Calculated properties

r²SCAN predicts that Al5CoPdSr (No. 44) has an E_f of -0.5 eV atom⁻¹. r2SCAN+rVV10 gives Br8K4NaRb3 (No. 166) an E_f of -1.9 eV atom⁻¹. r²SCAN predicts that HfSiZn2 (No. 123) has an E_f of -0.3 eV atom⁻¹. r²SCAN predicts that As2Ga2K2O (No. 12) has an E_f of -1.0 eV atom⁻¹. r²SCAN gives Mg7Zn2Ga2 (C2/m) an E_f of -0.1 eV atom⁻¹. r²SCAN gives Ir4Ni (No. 166) an E_f of 0.0 eV atom⁻¹. r²SCAN gives InMg8Sn4 (No. 221) an E_f of -0.2 eV atom⁻¹. r²SCAN gives Ba2Sr3Al9 (R-3m) an E_f of -0.3 eV atom⁻¹. r²SCAN gives NiP2Pd3 (No. 72) an E_f of -0.4 eV atom⁻¹. r²SCAN predicts that Hf6In5Nb (No. 65) has an E_f of -0.2 eV atom⁻¹. r²SCAN predicts that BaPd5Si3 (Cmcm) has an E_f of -0.7 eV atom⁻¹. r²SCAN predicts that EuO8RbS2 (No. 15) has an E_f of -2.1 eV atom⁻¹. r²SCAN gives NiRuY2 (No. 123) an E_f of -0.4 eV atom⁻¹. r2SCAN+U+rVV10 predicts that Cl6MnNaTl3 (No. 167) has an E_f of -1.5 eV atom⁻¹. r²SCAN gives Fe2Pd8V (No. 12) an E_f of -0.2 eV atom⁻¹. r2SCAN+U gives CaFeO12P3Sn (No. 161) an E_f of -2.5 eV atom⁻¹. r²SCAN predicts that Ga8Pd3Sr3 (No. 71) has an E_f of -0.6 eV atom⁻¹. r2SCAN+U gives Cl5GaU (No. 15) an E_f of -1.7 eV atom⁻¹. r²SCAN predicts that MoSi2Zr2 (No. 127) has an E_f of -0.8 eV atom⁻¹. r²SCAN gives FeP2Ti6 (No. 189) an E_f of -0.8 eV atom⁻¹. r²SCAN gives As3GaLa2Rh4 (No. 115) an E_f of -1.0 eV atom⁻¹. r2SCAN+U gives Ba4CeO12Pu3 (No. 8) an E_f of -3.4 eV atom⁻¹. r2SCAN+rVV10 predicts that AgRb2Te4V (No. 70) has an E_f of -0.7 eV atom⁻¹. r²SCAN gives Sc2MgIr5B2 (P4/mbm) an E_f of -0.9 eV atom⁻¹.